{"compound": "Ga2 Pd2 Pt1 Rh1", "space_group": "Pmc21, #26", "method": "PBEsol+DMFT", "largest persistent d-electron local moment in the paramagnet [μ_B]": 0.090, "maximum instantaneous local moment of a d shell [μ_B]": 1.211, "quasiparticle mass enhancement 1/Z": 1.087}